Simulation summary

According to r2SCAN meta-GGA, KHf$_4$Se$_8$ (R-3m) has an average volume per atom of 30.9 Å³/atom.